Computed values

Calculations on rhombohedral Ba3W2O9 (barium tungsten oxide) [R-3c, #167] with r2SCAN yield a shear modulus of elasticity of 26 GPa and an elastic modulus (E) of 69 GPa.
Calculations on Ag2ZnSiS4 [I-4] with r2SCAN+rVV10 yield a shear modulus of elasticity of 17 GPa and an elastic modulus (E) of 47 GPa.
With r2SCAN, we obtain for Ti2TaC2 [C2/c] a shear modulus of elasticity of 137 GPa and an elastic modulus (E) of 335 GPa.
With r2SCAN, we obtain for TiVFe6 [P4/mmm] a shear modulus of elasticity of 75 GPa and an elastic modulus (E) of 193 GPa.
Calculations on tetragonal Sc5SiTe4 [I4/m, #87] with r2SCAN yield a shear modulus of elasticity of 38 GPa and an elastic modulus (E) of 96 GPa.
Calculations on cubic BiRhSe (bismuth rhodium selenide) [P2_13, #198] with r2SCAN+rVV10 yield a shear modulus of elasticity of 64 GPa and an elastic modulus (E) of 163 GPa.
With r2SCAN+rVV10, we obtain for Sc4In2O9 [P-1] a shear modulus of elasticity of 80 GPa and an elastic modulus (E) of 211 GPa.
With r2SCAN, we obtain for GaNb3N4 [Pm-3m] a shear modulus of elasticity of 70 GPa and an elastic modulus (E) of 193 GPa.
Calculations on orthorhombic Pt-Sn compound PtSn4 [Ccce, #68] with r2SCAN yield a shear modulus of elasticity of 37 GPa and an elastic modulus (E) of 94 GPa.
Calculations on Cu2CdGeTe4 [I-42m] with r2SCAN yield a shear modulus of elasticity of 23 GPa and an elastic modulus (E) of 60 GPa.
Calculations on tetragonal Ga2Zn3CdAg2S8 [P-4, #81] with r2SCAN+rVV10 yield a shear modulus of elasticity of 24 GPa and an elastic modulus (E) of 66 GPa.
Calculations on tetragonal Zr-Ni-Pd compound Zr2Ni2Pd [P4/mbm, #127] with r2SCAN yield a shear modulus of elasticity of 59 GPa and an elastic modulus (E) of 157 GPa.